{"formula": "alpha-alumina", "sg": "R-3c", "case": "F_O-Ge_Al associate, charge -1, spin 1/2, about C1 symmetry, nucleus: O with 4 Al at 1.88 to 1.96 Å, 2.91 Å from the atom with the most spin", "xc": "r²SCAN on HSE06 geometries", "remark": "this charge is never the stable one", "quadrupole coupling eQVzz/h of ¹⁷O [MHz]": 2.54, "net spin on the atom (in its Voronoi cell) [electrons]": 0.055}
{"formula": "SiH2I2 adsorbed at 5.7 CO nm⁻² precoverage on the Ni-terminated δ-Ni2Si(100) surface (axes b<a<c)", "case": "cell cross-section 1.05 nm^2", "xc": "RPBE//rev-vdW-DF2", "remark": "the same calculation in rev-vdW-DF2 missed its lab check on clean surfaces; the layer rearranges into a higher form than its reference, and a lower one may exist; it may split as it lands; an adsorbate has partly split; an adsorbed state may be short-lived", "change in adsorption energy from the clean surface (positive if weaker) [eV]": 1.26}
{"formula": "Sc at the Σ19 (116)[1-10] symmetric tilt grain boundary in bcc Mo", "case": "substituting for Mo 2.6 Å from the boundary plane, one solute atom per 0.61 nm²", "xc": "DFT (r2SCAN)", "remark": "this method missed its lab check", "segregation energy from a substitutional site in bulk Mo (negative if bound) [eV]": -0.93}
{"formula": "monoclinic HfO2", "sg": "P21/c", "case": "Ca on Hf's site next to W on Hf's site, charge -2, spin 1, about C1 symmetry", "xc": "PBEsol on HSE06 geometries", "net spin on all the Ca atoms [electrons]": 0.00, "net spin on all the Hf atoms [electrons]": 0.14, "net spin on all the O atoms [electrons]": 0.51, "net spin on all the W atoms [electrons]": 1.34}